DFT results

With HSE06+D3, we obtain for C10H8BCl2N2 (P-1) (at 2 GPa) a theoretical smallest direct gap of 0.476 eV.
Calculations on CuInW2O8 (C2/c) with PBEsol yield a theoretical smallest direct gap of 0.751 eV.